Compound  System  Functional  Remark  Shortest Mo-Al distance from the solute [Å]  Shortest Mo-Ta distance from the solute [Å]  Shortest Mo-Ni distance from the solute [Å]  Bader charge of the Mo solute [e]  Hirshfeld magnetic moment of the Mo solute [μB]  Voronoi volume of the Mo solute [Å³]
Mo substituting for Ni at the coincidence interface of NiAl(110) with bcc Ta(110)  most stable site, one solute atom per 0.70 nm², matched at 2:3 surface cells, rotated by 0°, Ta strained by 0.1% and 0.1%  DFT-r2SCAN  an idealized interface, with no sites tried inside the Ta  2.57  2.62  2.91  -1.70  0.00  14.6